Computed values

LiRhSe2 [P-3m1], neutral Ar at an interstitial site (Ar_i), simulation box of 36 atoms / rVV10 (remark: doubtful) / n(589 nm): 3.541 / k at 193 nm: 1.610